Calculated properties

r2SCAN+rVV10 predicts that RbPbBr3 (Pnma) has a nearest-neighbour Pb–Br distance of 2.86 angstrom and a nearest-neighbour Rb–Br distance of 3.52 angstrom.
DFT-r2SCAN predicts that Nb3CrSe6 (P6322, No. 182) has a nearest-neighbour Cr–Se distance of 2.55 angstrom and a nearest-neighbour Nb–Se distance of 2.60 angstrom.
r2SCAN+rVV10 gives C11H16N2O6Zn (P1, No. 1) a nearest-neighbour H–O distance of 0.98 angstrom, a nearest-neighbour N–H distance of 1.03 angstrom, a nearest-neighbour H–C distance of 1.08 angstrom, a nearest-neighbour C–O distance of 1.25 angstrom, a nearest-neighbour N–C distance of 1.34 angstrom and a C–C nearest-neighbor distance of 1.38 angstrom.
DFT-r2SCAN gives TiCoKSe3 (P21/m, No. 11) a nearest-neighbour Co–Se distance of 2.36 angstrom, a nearest-neighbour Ti–Se distance of 2.53 angstrom and a nearest-neighbour K–Se distance of 3.24 angstrom.
DFT-r2SCAN predicts that Heusler SnHfPd2 has a nearest-neighbour Pd–Hf distance of 2.84 angstrom and a nearest-neighbour Pd–Sn distance of 2.84 angstrom.
DFT-r2SCAN predicts that Ga2BaGeO6 (C2/c, No. 15) has a nearest-neighbour Ge–O distance of 1.73 angstrom, a nearest-neighbour Ga–O distance of 1.84 angstrom and a nearest-neighbour Ba–O distance of 2.59 angstrom.
DFT-r2SCAN gives Ta2ZrN4 (Cmcm, No. 63) a nearest-neighbour Ta–N distance of 2.05 angstrom and a nearest-neighbour Zr–N distance of 2.22 angstrom.
DFT-r2SCAN gives In2RhY5 (Pbam, No. 55) a nearest-neighbour Y–Rh distance of 2.72 angstrom and a nearest-neighbour Y–In distance of 3.20 angstrom.
r2SCAN+rVV10 gives UIn3Tl3Se8 (R-3m, No. 166) a nearest-neighbour In–Se distance of 2.75 angstrom, a nearest-neighbour U–Se distance of 2.86 angstrom and a nearest-neighbour Tl–Se distance of 3.24 angstrom.
DFT-r2SCAN predicts that SnIn2Ag2S6 (C2/m, No. 12) has a nearest-neighbour Ag–S distance of 2.54 angstrom, a nearest-neighbour Sn–S distance of 2.57 angstrom and a nearest-neighbour In–S distance of 2.60 angstrom.
r2SCAN+rVV10 gives Al2TlBr8 (C2/m, No. 12) a nearest-neighbour Al–Br distance of 2.27 angstrom and a nearest-neighbour Tl–Br distance of 2.98 angstrom.
DFT-r2SCAN predicts that Co8MgSc3 (R3m, No. 160) has a Co–Co nearest-neighbor distance of 2.41 angstrom, a nearest-neighbour Sc–Co distance of 2.79 angstrom and a nearest-neighbour Mg–Co distance of 2.82 angstrom.
DFT-r2SCAN gives AmRbCs2F6 (R-3m, No. 166) a nearest-neighbour Am–F distance of 2.27 angstrom, a nearest-neighbour Rb–F distance of 2.71 angstrom and a nearest-neighbour Cs–F distance of 3.06 angstrom.
DFT-r2SCAN gives AcOs2Si2 (I4/mmm) a nearest-neighbour Os–Si distance of 2.39 angstrom and a nearest-neighbour Ac–Os distance of 3.37 angstrom.
DFT-r2SCAN gives Ru8Zn2Bi6O27 (C2, No. 5) a nearest-neighbour Ru–O distance of 1.93 angstrom, a nearest-neighbour Zn–O distance of 1.99 angstrom and a nearest-neighbour Bi–O distance of 2.12 angstrom.
DFT-r2SCAN predicts that Rh6Cu5Sb (Cmmm) has a nearest-neighbour Rh–Cu distance of 2.53 angstrom and a nearest-neighbour Rh–Sb distance of 2.60 angstrom.
DFT-r2SCAN gives LiUAsN (P4/nmm) a nearest-neighbour U–N distance of 2.25 angstrom and a nearest-neighbour Li–As distance of 2.56 angstrom.
DFT-r2SCAN gives NbZr2C3 (Pnma, No. 62) a nearest-neighbour Nb–C distance of 2.27 angstrom and a nearest-neighbour Zr–C distance of 2.31 angstrom.
DFT-r2SCAN predicts that ordered NiIn0.5Ga0.5 (P4/mmm, No. 123) has a nearest-neighbour Ni–Ga distance of 2.48 angstrom and a nearest-neighbour Ni–In distance of 2.74 angstrom.
DFT-r2SCAN gives Mn8Ta3Ti (P3m1, No. 156) a Mn–Mn nearest-neighbor distance of 2.41 angstrom, a nearest-neighbour Ta–Mn distance of 2.87 angstrom and a nearest-neighbour Ti–Mn distance of 2.87 angstrom.
r2SCAN+U gives CoCa2O4 (P21/c, No. 14) a nearest-neighbour Co–O distance of 1.75 angstrom and a nearest-neighbour Ca–O distance of 2.27 angstrom.
DFT-r2SCAN predicts that Co4HfMg (F-43m, No. 216) has a Co–Co nearest-neighbor distance of 2.41 angstrom, a nearest-neighbour Hf–Co distance of 2.83 angstrom and a nearest-neighbour Mg–Co distance of 2.84 angstrom.
r2SCAN+rVV10 gives CuLiKI3 (P21/m, No. 11) a nearest-neighbour Cu–I distance of 2.59 angstrom, a nearest-neighbour Li–I distance of 2.84 angstrom and a nearest-neighbour K–I distance of 3.43 angstrom.
DFT-r2SCAN gives NiCaGeSi (Cmcm, No. 63) a nearest-neighbour Ni–Si distance of 2.30 angstrom, a nearest-neighbour Ni–Ge distance of 2.36 angstrom and a nearest-neighbour Ca–Ge distance of 3.06 angstrom.